DFT results

r2SCAN run on ScIrCoB2 (space group I-4m2, No. 119) finished: density of states within about 0.4 eV of the Fermi level = 0.435 states/eV per atom
HISS run on Ba5SnGe2 (space group Fmmm, No. 69) finished: density of states within about 0.4 eV of the Fermi level = 0.237 states/eV per atom
r²SCAN+rVV10 run on Mn2Co21B6 (space group Fm-3m), Ni substituting for Co (3-fold site), 1 in 21 finished: density of states within about 0.4 eV of the Fermi level = 0.889 states/eV per atom, spin polarisation near the Fermi level = -52.65 %, net spin moment of the cell = 35.77 μB, largest spin moment on one atom = 3.610 μB
SCAN+rVV10 run on HfTiGe (space group P4/nmm, No. 129), neutral Ti-on-Hf antisite (Ti_{Hf}), 24-atom cell, from the pure elements (remark: doubtful: it includes the strain energy of another functional's geometry) finished: defect formation energy = 0.40 eV
MACE-MPA-0 (machine-learned potential) run on VSn2PtS8 (space group Cm), sheet, 1 layer (remark: doubtful: it includes the strain energy of another functional's geometry) finished: energy of formation = -0.42 eV/atom
LDA run on NbNi2Si2 (space group I4/mmm, No. 139), Co atom occupying a Ni lattice site (Co_{Ni}), 1 in 10 finished: density of states within about 0.4 eV of the Fermi level = 0.606 states/eV per atom, net spin moment of the cell = 0.002 μB, largest spin moment on one atom = 0.001 μB
PBEsol+DMFT run on (0 0 1) NaRuBi2O6 surface (space group P21/c, No. 14), 16.0 Å film (remark: not the ground state) finished: largest lasting moment of a d shell in the paramagnet = 2.347 μB, largest instantaneous moment of a d shell = 2.657 μB
SG4 run on (1 0 0) Au4Ag3Sn2 surface (space group C2/m, No. 12), 8.7 Å film (remark: doubtful: the cells may differ in a second way, such as a distortion that only some of them made, so their differences needn't come from the stated change) finished: density of states within about 0.2 eV of the Fermi level = 0.279 states/eV per atom